Computed values

At the HSE06 on r2SCAN geometries level, an O atom (bonded to 2 Ga and 1 Zn at 1.82 to 2.03 Å) in InGaZnO<sub>4</sub> (amorphous, low density, 5.24 g/cm³) (defect-free, quenched sample 3) (remark: such values missed their lab check; a learned potential made the glass) shows an electric quadrupole coupling constant C_Q of the O-17 nucleus of 4.05 MHz.